First-principles data

tetragonal CuAgAl2Te4 [I-4, tetragonal] was studied in LDA, where its formation energy referenced to the I-42d phases of AgAlTe2 and CuAlTe2 equals 4.198 meV per atom.